First-principles data

Calculations on ZnF$_{2}$ adsorbed on the Mo (110) facet with detailed balance with unit sticking on optB88-vdW//rev-vdW-DF2 (remark: the same calculation in rev-vdW-DF2 missed its lab check on binding energies; an adsorbate has partly split; some starts fell apart, so it may be short-lived) yield a log10 of the desorption rate constant in s⁻¹ at 200 °C of -14.0, a log10 of the desorption rate constant in s⁻¹ at 300 °C of -8.9 and a log10 of the desorption rate constant in s⁻¹ at 400 °C of -5.4.